Computed values

We ran DFT-PBEsol on Fe₂MnNi₃ (Amm2) and found that its N(E) within ~0.2 eV of E_F is 1.374 states/eV per atom, its spin polarisation in the vicinity of the Fermi level is -2.55 %, its Hill shear modulus is 74.11 GPa, its Hill-averaged Young's modulus is 187.4 GPa, its largest on-site spin moment is 2.665 Bohr magnetons and its VRH Poisson's ratio is 0.265.
We ran DFT-PBEsol on Fe₂RhZr₃ (P4/mmm) and found that its N(E) within ~0.2 eV of E_F is 0.631 states/eV per atom, its spin polarisation in the vicinity of the Fermi level is 44.43 %, its Hill shear modulus is 52.00 GPa, its Hill-averaged Young's modulus is 141.3 GPa, its elastic tensor component C11 is 257.9 GPa and its elastic tensor component C12 is 115.4 GPa.